DFT results

Within PBEsol, P substituting for Al at the Σ7 (321)[-111] symmetric tilt grain boundary in CsCl-type RuAl (one solute atom per 1.00 nm²) (remark: not checked against measurements) is found to have a segregation energy from a substitutional site in bulk RuAl (negative if bound) (most stable site) of -0.54 eV.